When ordered InSe0.75S0.25 [P3m1] is calculated with PBE+D3(BJ), the CBM effective mass is 0.08 m_e.
We ran r²SCAN on CaCl2 [P42/mnm] (at 1.5 gigapascals) and found that its volumetric change is -3.735 %.